{"formula": "OH-terminated α-quartz SiO₂(0001) (geminal silanols, 9.7 OH/nm²)", "case": "etch step (*O)2Si(OH)2 + H2O(g) + NH3(g) → (*O)Si(OH)3 + *OH + NH3(g) (H2O breaking the Si-O back bond, with NH3 as the proton's relay), A_cell = 1.44 nm²", "xc": "HSE06-D3(BJ)//r2SCAN+rVV10 with a CCSD(T) cluster correction", "remark": "r2SCAN+rVV10 missed its lab check on barriers", "intrinsic activation barrier (referenced to the adsorbed reactants) [eV]": 1.51, "ETS (relative to separated reactants) [eV]": 0.47, "reverse barrier from the adsorbed products [eV]": 0.19}
{"formula": "amorphous oxide with a metal composition of In:Ga:Zn = 4:1:1", "case": "In atom (neighbours O at 2.03, 2.06, 2.06 and 2.11 Å; nearest metal Zn at 3.15 Å; 2.37 Å from the defect) at an O vacancy (charge +2; the missing O was bonded to 3 In and 1 Ga; nearest metals In at 2.2 Å, In at 2.4 Å, Ga at 2.6 Å, In at 2.8 Å and In at 3.8 Å)", "xc": "HSE06 on r2SCAN geometries", "remark": "such values missed their lab check, which had only other elements; a learned potential made the glass; the sign means little, as η is near 1", "nuclear quadrupole interaction constant C_Q(¹¹⁵In) [MHz]": -222, "asymmetry parameter η of the electric field gradient tensor": 0.99}
{"formula": "gas-phase ion-pair formation e⁻ + MoMeF4 → MoMeF3⁺ + F⁻ + e⁻", "xc": "B2GP-PLYP-D3(BJ)//ωB97X-D3(BJ)", "remark": "not checked against measurements", "thermochemical threshold Eth(0 K) [eV]": 9.49}
{"formula": "hydroxylated α-Al₂O₃(0001) surface (15.3 bridging OH/nm²)", "case": "etch step *Al + *OH + HF(g) + NH3(g) → *Al-F + H2O(g) + NH3(g) (HF turning OH into H2O, with NH3 as the proton's relay), 1.37 nm² slab cell", "xc": "rev-vdW-DF2//r2SCAN+rVV10", "remark": "not checked against measurements; a lower path may exist; a surface atom is also pulled from its site", "ΔE‡ relative to the adsorbed state [eV]": 1.61, "ETS relative to the separated reactants [eV]": 0.35, "reverse reaction barrier with an intermediate as the initial state [eV]": 0.49}
{"formula": "HfO2/SiO2 on Si(110)", "case": "O atom (bonded to 2 Si at 1.62 Å with an angle of 126°; 2.5 Å from the defect's centre; 2.5 Å into the amorphous SiO2 from the Si/SiO2 interface at the channel's upper face) at an O vacancy (charge 0; 2.5 Å into the amorphous SiO2 from the Si/SiO2 interface at the channel's upper face) in a stack", "xc": "r2SCAN ΔSCF on HSE06 geometries", "remark": "atoms' shifts narrowly missed their lab check; one small model of the interface", "O 1s chemical shift relative to the same atom in the absence of the defect [eV]": -0.33}
{"formula": "isolated neutral Ne–Re atom pair", "case": "different orbitals for different spins, lowest state found", "xc": "scalar-relativistic r2SCAN", "⟨S^2⟩ at 2 Å separation": 8.79, "⟨S^2⟩ at 2.2 Å separation": 8.79, "⟨S^2⟩ at 2.4 Å separation": 8.79, "⟨S^2⟩ at 2.6 Å separation": 8.79, "⟨S^2⟩ at 2.8 Å separation": 8.79, "⟨S^2⟩ at 3 Å separation": 8.79}
{"formula": "Ga₂O₃ in the amorphous state", "case": "one H2 molecule, at the migration bottleneck of one glass model, inside a ring with 4 Ga and 4 O members, centred 1.98 Å from the nearest atom before gas insertion, tightest contact 1.89 Å from guest H to host O", "xc": "r2SCAN+rVV10", "remark": "not checked against measurements; a learned potential made the glass; for the intact gas, which may also react with the glass; a lower site may be missing", "energy barrier for diffusion along the easiest path through the glass (highest point minus lowest-energy site) [eV]": 1.22}
{"formula": "InGaZnO₄ (amorphous, low density, 4.75 g/cm³)", "case": "O atom (bonded to 2 In and 1 Ga; 3.79 Å from the defect) at interstitial H (charge -1; as H on metal; nearest metals In at 1.8 Å, Ga at 3.0 Å, Ga at 3.0 Å, In at 3.0 Å and Zn at 3.1 Å)", "xc": "DFT-r2SCAN", "remark": "not checked against measurements; a learned potential made the glass; usually not the lowest form at this charge; without the cell's charged background, about 0.2 eV higher per unit of positive charge; with the core hole its sign may differ", "O 1s binding energy shift in the initial-state approximation, relative to the O mean in the pristine film [eV]": -0.15, "change in the atom's initial-state O 1s binding energy on introducing the defect [eV]": -0.04}
{"formula": "CCH(O)CH₂CH₂CCHCHCH ring adsorbed on Rh(111)", "xc": "optB88-vdW//rev-vdW-DF2", "remark": "the same calculation in rev-vdW-DF2 missed its lab check", "E_form (ref. H₂O(g), CH₄(g), H₂(g)) [eV]": 7.17}
{"formula": "RuH₂(CO)⁻(g) → RuH(CO)⁻(g) + H(g)", "xc": "ωB97M-V//ωB97X-D3(BJ)", "remark": "not checked against measurements; a ground state's spin is unsure", "D(0 K) [eV]": 2.85}
{"formula": "isolated neutral S–Ta atom pair", "case": "different orbitals for different spins, lowest state found", "xc": "scalar-relativistic r2SCAN", "remark": "spin-contaminated, so the true ground state's may differ", "number of unpaired electrons (nα − nβ) at r = 1.3 Å": 1, "number of unpaired electrons (nα − nβ) at r = 1.4 Å": 1, "number of unpaired electrons (nα − nβ) at r = 1.5 Å": 1, "number of unpaired electrons (nα − nβ) at r = 1.6 Å": 1, "number of unpaired electrons (nα − nβ) at r = 1.8 Å": 1, "number of unpaired electrons (nα − nβ) at r = 2 Å": 1}
{"formula": "a free-standing (111) film of 4 cation layers cut from cubic (Fm-3m) ZrO2", "case": "bare, held to its symmetry", "xc": "r2SCAN+rVV10", "remark": "not checked against measurements", "relative energy of the parent bulk polymorph, referenced to bulk monoclinic P21/c [meV per cation]": 138.1}